Compound & Theory & Remark & ΔE_rxn (electronic) [eV] & Reaction Gibbs energy at 200 °C with all gaseous species at partial pressures of 1 bar [eV] & Reaction Gibbs energy at 300 °C with all gaseous species at partial pressures of 1 bar [eV] & Reaction Gibbs energy at 400 °C with all gaseous species at partial pressures of 1 bar [eV] \\
\hline
the reaction Ru(EtCp)2(g) + 19 H2(g) → Ru(s) + 14 CH4(g) & rev-vdW-DF2 & this method missed its lab check, putting depositions too far uphill & -14.12 & -8.84 & -8.32 & -7.72 \\
overall ALD reaction MoO2Cl2(g) + 3 H2(g) → Mo(s) + 2 HCl(g) + 2 H2O(g) & RPBE//rev-vdW-DF2 & this method missed its lab check, putting depositions too far uphill & 0.74 & 0.96 & 0.93 & 0.90 \\